First-principles data

## RhAl intermetallic (space group Pm-3m, cubic), substitutional K impurity at the Rh site, chemical potentials bounded by the elemental phases or spontaneous vacancy formation, competing compounds not considered
optB86b-vdW on r²SCAN geometries results
remark: not checked against measurements; may not be converged with the cell's size
K impurity formation energy in the Rh-rich limit, referenced to bulk K: 6.50 eV
K impurity formation energy in the Al-rich limit, referenced to bulk K: 4.77 eV

## excess Be atom in non-crystalline Ru<sub>37</sub>Ta<sub>37</sub>N<sub>26</sub>, geometry-optimized from the largest cavities, site average
RPBE on r²SCAN geometries results
remark: not checked against measurements; a learned potential made the glass
solution energy referenced to bulk Be: -0.25 eV

## NbB<sub>2</sub> (niobium boride) (space group P6/mmm, hexagonal), substitutional Sn impurity at the B site
DFT-r2SCAN results
remark: not checked against measurements; the ideal crystal is unstable in this method
dissolution energy of Sn with elemental bulk Sn and B as reference states: 8.45 eV

## excess Co atom in non-crystalline SrTiO<sub>3</sub>, net charge +1, Fermi energy at midgap, cell average over ground-state sites
HSE06 on r²SCAN geometries results
remark: not checked against measurements; a learned potential made the glass
solution energy referenced to the isolated Co atom: -3.29 eV

## interstitial Zn atom in hydrogenated amorphous silicon containing 10 at.% hydrogen, net charge +2, Fermi energy at midgap, cell average over ground-state sites
DD-PBE0 on r²SCAN geometries results
remark: not checked against measurements; a learned potential made the glass; charge or spin leaves the guest in some cells; an electronic state is unsure; the glass settled further in some cells
solution energy referenced to the isolated Zn atom: -0.23 eV

## an extra Sb atom in amorphous Si3N4, charge 0, mean over cells' lowest sites
HSE06 on r²SCAN geometries results
remark: not checked against measurements; a learned potential made the glass; charge or spin leaves the guest in some cells; the guest binds to a flaw of the glass in some cells
solution energy referenced to the isolated Sb atom: 0.67 eV

## excess Co atom in non-crystalline Y<sub>2</sub>O<sub>3</sub>, net charge +1, Fermi energy at midgap, cell average over ground-state sites
r²SCAN+rVV10 on r²SCAN geometries results
remark: not checked against measurements; a learned potential made the glass; the glass settled further in some cells
solution energy referenced to bulk Co: 0.59 eV
solution energy referenced to the isolated Co atom: -4.30 eV

## RuO<sub>2</sub> (ruthenium oxide) (space group P4<sub>2</sub>/mnm, tetragonal), sulfur trapped by the oxygen vacancy, S neighbouring 3 Ru and 1 O, vacancy creation included, S from H<sub>2</sub>S precursor giving off H<sub>2</sub>, O removed to its elemental phase
RPBE on rescaled r²SCAN geometries results
remark: not checked against measurements; run without spin, though r2SCAN would give the crystal moments
solution energy without ZPE correction: 2.83 eV
energy of dissolution (r2SCAN ZPVE included): 2.78 eV

## Ta<sub>5</sub>N<sub>6</sub> (tantalum nitride) (space group P6<sub>3</sub>/mcm, hexagonal), substitutional Si impurity at the N site
DFT-r2SCAN results
remark: not checked against measurements; the ideal crystal is unstable in this method
dissolution energy of Si with bulk Si and N<sub>2</sub> as reference states: 4.50 eV

## ZrC (zirconium carbide) (space group Fm-3m, cubic), substitutional Sn impurity at the Zr site
PBEsol on r²SCAN geometries results
remark: not checked against measurements
dissolution energy of Sn with elemental bulk Sn and Zr as reference states: 5.80 eV

## Ta<sub>4</sub>N<sub>5</sub> (tantalum nitride) (space group I4/m, tetragonal), substitutional Ca impurity at the Ta site
DFT-r2SCAN results
remark: not checked against measurements
dissolution energy of Ca with elemental bulk Ca and Ta as reference states: 0.40 eV

## V<sub>2</sub>N (vanadium nitride) (space group P-31m, trigonal), substitutional Cd impurity at the N site, most favorable crystallographically distinct site, rich conditions limited only by the pure elements or spontaneous vacancies, no other intermetallics or compounds included
PBEsol on r²SCAN geometries results
remark: not checked against measurements
Cd impurity formation energy in the V-rich limit, referenced to bulk Cd: 6.37 eV
Cd impurity formation energy in the N-rich limit, referenced to bulk Cd: 9.74 eV

## ZrSiO<sub>4</sub> (amorphous), one Ar atom, at the minimum-energy site of one simulation cell, centre 2.8 Å from the closest atom of the guest-free glass, closest contact Ar···O = 2.91 Å
r²SCAN+rVV10 results
remark: not checked against measurements; a learned potential made the glass
ΔE<sub>sol</sub> (free gas → dissolved state, negative if exothermic): -0.12 eV
zero-point vibrational energy (ZPVE) correction to the solution energy: 0.02 eV

## NbC (niobium carbide) (space group Fm-3m, cubic), substitutional Ag impurity at the C site, chemical potentials bounded by the elemental phases or spontaneous vacancy formation, competing compounds not considered
optB86b-vdW on r²SCAN geometries results
remark: not checked against measurements
Ag impurity formation energy in the Nb-rich limit, referenced to bulk Ag: 4.57 eV
Ag impurity formation energy in the C-rich limit, referenced to bulk Ag: 4.70 eV

## Ge_i in a-SiBCN:H (8% H), q = 0, average of the lowest-energy sites of the cells
HSE06 on r²SCAN geometries results
remark: not checked against measurements; the glass is a bond-switching model; the guest binds to a flaw of the glass in some cells; the glass settled further in some cells
solution energy referenced to the isolated Ge atom: -3.95 eV

## TiSi<sub>2</sub> (titanium silicide) (space group Cmcm, orthorhombic), substitutional Zn impurity at the Ti site
RPBE on r²SCAN geometries results
remark: not checked against measurements
dissolution energy of Zn with elemental bulk Zn and Ti as reference states: 3.91 eV

## TiAl3 (space group I4/mmm), K on Ti's site
optB86b-vdW on r²SCAN geometries results
remark: not checked against measurements
dissolution energy of K with elemental bulk K and Ti as reference states: 4.83 eV

## interstitial Co in H-free amorphous SiOC at 9% C, net charge +1, Fermi energy at midgap, cell average over ground-state sites
PBEsol on r²SCAN geometries results
remark: not checked against measurements; the glass is a bond-switching model
solution energy referenced to bulk Co: 3.38 eV
solution energy referenced to the isolated Co atom: -2.44 eV

## HfC (hafnium carbide) (space group Fm-3m, cubic), substitutional Ni impurity at the Hf site, chemical potentials bounded by the elemental phases or spontaneous vacancy formation, competing compounds not considered
DFT-r2SCAN results
remark: not checked against measurements
Ni impurity formation energy in the Hf-rich limit, referenced to bulk Ni: 5.28 eV
Ni impurity formation energy in the C-rich limit, referenced to bulk Ni: 3.83 eV

## Mo2C (space group Pbcn), interstitial Mn
optB86b-vdW on r²SCAN geometries results
remark: not checked against measurements
solution energy of Mn relative to bulk Mn: 3.65 eV

## Ti<sub>2</sub>AlN (titanium aluminum nitride) (space group P6<sub>3</sub>/mmc, hexagonal), substitutional Rh impurity at the N site
RPBE on r²SCAN geometries results
remark: not checked against measurements
dissolution energy of Rh with bulk Rh and N<sub>2</sub> as reference states: 6.38 eV

## Ru2Al3 (space group I4/mmm), V on Al's site, the lowest of the inequivalent sites
DFT-r2SCAN results
remark: not checked against measurements
dissolution energy of V with elemental bulk V and Al as reference states: 0.35 eV

## Ti interstitial in hydrogenated amorphous silicon nitride (a-SiN:H, 20 at.% H), net charge +4, Fermi energy at midgap, cell average over ground-state sites
r²SCAN+rVV10 on r²SCAN geometries results
remark: not checked against measurements; the glass is a bond-switching model
solution energy referenced to bulk Ti: 4.84 eV
solution energy referenced to the isolated Ti atom: -0.04 eV

## Al3Sc (space group Pm-3m), Ca on Sc's site
PBEsol on r²SCAN geometries results
remark: not checked against measurements
dissolution energy of Ca with elemental bulk Ca and Sc as reference states: 1.27 eV

## Au (space group Fm-3m, cubic), vacancy-trapped fluorine, vacancy creation plus F insertion from a F<sub>2</sub> gas reservoir, F–Au coordination number 12
PBEsol on rescaled r²SCAN geometries results
remark: not checked against measurements
solution energy without ZPE correction: -0.65 eV

## Nb4N3 (space group I4/mmm), Ca on Nb's site, the lowest of the inequivalent sites
DFT-r2SCAN results
remark: not checked against measurements
dissolution energy of Ca with elemental bulk Ca and Nb as reference states: 0.32 eV

## excess Ni atom in non-crystalline Y<sub>2</sub>Si<sub>2</sub>O<sub>7</sub>, net charge +2, Fermi energy at midgap, cell average over ground-state sites
DD-PBE0 on r²SCAN geometries results
remark: not checked against measurements; a learned potential made the glass
solution energy referenced to the isolated Ni atom: -3.39 eV

## MoSi2 (space group I4/mmm), V on Mo's site
PBEsol on r²SCAN geometries results
remark: not checked against measurements; may not be converged with the cell's size
dissolution energy of V with elemental bulk V and Mo as reference states: 0.15 eV

## IrAl intermetallic (space group Pm-3m, cubic), substitutional Si impurity at the Al site
DFT-r2SCAN results
remark: not checked against measurements; the ideal crystal is unstable in this method
dissolution energy of Si with elemental bulk Si and Al as reference states: 1.64 eV

## TaB<sub>2</sub> (tantalum boride) (space group P6/mmm, hexagonal), substitutional Fe impurity at the Ta site
RPBE on r²SCAN geometries results
remark: not checked against measurements
dissolution energy of Fe with elemental bulk Fe and Ta as reference states: 1.00 eV

## NbN (niobium nitride) (space group P-6m2, hexagonal), substitutional Rh impurity at the N site
RPBE on r²SCAN geometries results
remark: not checked against measurements
dissolution energy of Rh with bulk Rh and N<sub>2</sub> as reference states: 7.88 eV

## TaC (tantalum carbide) (space group Fm-3m, cubic), substitutional In impurity at the Ta site
optB86b-vdW on r²SCAN geometries results
remark: not checked against measurements
dissolution energy of In with elemental bulk In and Ta as reference states: 5.24 eV